CdRbSbCl$_6$ (P312); LDA (remark: doubtful: it relaxed to a cell whose proportions differ from the given one's by over 8%); shear modulus (Hill average): 4.69 GPa; Young's modulus (Hill average): 13.41 GPa; elastic constant C11: 45.37 GPa; elastic constant C12: 34.04 GPa; elastic constant C13: 24.33 GPa; elastic constant C33: 34.80 GPa
HfTiS4 (P21); PBEsol; shear modulus (Hill average): 41.48 GPa; Young's modulus (Hill average): 104.7 GPa; Poisson's ratio (Hill average): 0.262; longitudinal speed of sound in a polycrystal: 4.892 km/s; transverse speed of sound in a polycrystal: 2.776 km/s
Ni$_4$Rh (I4/m); MACE-MPA-0 (machine-learned potential); shear modulus (Hill average): 93.81 GPa; Young's modulus (Hill average): 245.5 GPa; elastic constant C11: 315.1 GPa; elastic constant C12: 150.4 GPa; elastic constant C13: 174.8 GPa; elastic constant C33: 292.9 GPa
Bi$_3$Ce$_2$Li$_6$As (Cm); PET-OMat-S (machine-learned potential); shear modulus (Hill average): 27.37 GPa; Young's modulus (Hill average): 65.93 GPa; highest zone-centre vibration of the computed cell: 378.6 cm⁻¹; energy of mixing from Li3CeAs2 and Li3CeBi2 in the P-3m1 structure: 18.50 meV/atom; Poisson's ratio (Hill average): 0.204; longitudinal speed of sound in a polycrystal: 3.439 km/s
CuCaO$_2$ (Cmmm); SevenNet-0 (machine-learned potential); shear modulus (Hill average): 58.06 GPa; Young's modulus (Hill average): 148.9 GPa; elastic constant C11: 268.3 GPa; elastic constant C12: 145.2 GPa; elastic constant C13: 30.11 GPa; elastic constant C33: 159.9 GPa
ordered Ta$_{0.5}$Nb$_{0.5}$Cl$_3$Br (C2); MACE-MPA-0+D3(BJ) (machine-learned potential); shear modulus (Hill average): 8.57 GPa; Young's modulus (Hill average): 21.26 GPa; highest zone-centre vibration of the computed cell: 365.1 cm⁻¹; energy of mixing from NbCl3Br and TaCl3Br in the C2/m structure: -3.491 meV/atom; Poisson's ratio (Hill average): 0.240
Bi$_4$Pt$_2$Rh (C2/m); PET-MAD-S 1.6 (machine-learned potential); shear modulus (Hill average): 26.44 GPa; Young's modulus (Hill average): 71.10 GPa; Poisson's ratio (Hill average): 0.344; longitudinal speed of sound in a polycrystal: 2.935 km/s; transverse speed of sound in a polycrystal: 1.430 km/s; elastic Debye temperature: 165.0 K
CoUBa$_2$O$_6$ (Fm$\bar{3}$m); PBEsol; shear modulus (Hill average): 52.29 GPa; Young's modulus (Hill average): 138.4 GPa; elastic constant C11: 196.1 GPa; elastic constant C12: 97.66 GPa; elastic constant C44: 54.47 GPa; largest spin moment on one atom: 2.407 μB